Task: estimate the LAK result for In3ScAl2N6 in P31m.
Answer: conduction-band effective mass 0.23 m₀

Q: What does PBE+D4 give for ordered ZnGa$_{0.5}$Al$_{1.5}$O$_4$ in Cm (-4.5% biaxial (010) strain at constant perpendicular cell length)?
A: The conduction-band effective mass is 0.37 m₀.